compound & symmetry & system & functional & remark & result \\
\hline
HfO$_2$($\bar{1}$11) (monoclinic, fluorinated, F coverage 18.3 nm⁻²) & - & Si atom (bonded to 4 O) of intact adsorbed Si(OEt)4, adsorbed at a surface density of 0.76 × 10¹⁴ per cm² & HSE06 ΔSCF on r²SCAN+rVV10 geometries & its lab check passed, but had no case like this; the surface is metastable, as it has a lower form; a bond of the surface opens & E$_B$(Si 2p3/2) (adsorbate-free surface E$_{vac}$ = 0, calibrated to one experimental line) 109.83 eV \\
alpha-Al$_2$O$_3$ & - & (Hf$_{\mathrm{Al}}$–Mg$_{\mathrm{Al}}$) defect complex, lowest-energy structure taken separately for each charge & HSEsol & not checked against measurements & relaxation volume for q = +1, E$_F$ at the VBM 14.8 Å^3; relaxation volume (charge state +1, electron reservoir at the CBM) 22.7 Å^3 \\
AlN(0001) with OH (θ = 3/4) and H$_2$O (θ = 1/4) coadsorbed on separate top-layer Al atoms & - & surface O atom (bonded to 2 H and Al; donating an H bond to Cl, donating an H bond to O; level with the adsorbate-free surface's top heavy atom) beside intact adsorbed AlCl3, adsorbed at a surface density of 1.00 × 10¹⁴ per cm² & r²SCAN on r²SCAN+rVV10 geometries & the slab has an unscreened polarization field; the surface is metastable, as it has a lower form; a bond of the surface opens & ground-state partial charge on O from Bader analysis -1.47 e; atoms-in-molecules (AIM) charge on O with the core vacancy present and its charge counted -0.89 e \\
CW$_2$ & P$\bar{3}$1m & point defect Pt$_{\mathrm{W}}$ & RPBE on r²SCAN geometries & not checked against measurements & solution energy of Pt relative to bulk Pt and bulk W 1.34 eV \\